Computed values

1. BaMn2Ti2O7 (Imm2): HSE calculated minimum direct band gap 3.48 eV
2. Y<sub>3</sub>Sc<sub>4</sub>Ir<sub>4</sub> (No. 71): r²SCAN Y-4d N(E<sub>F</sub>) per eV per Y atom 0.57, Sc-3d N(E<sub>F</sub>) per eV per Sc atom 0.60, Ir-5d N(E<sub>F</sub>) per eV per Ir atom 0.16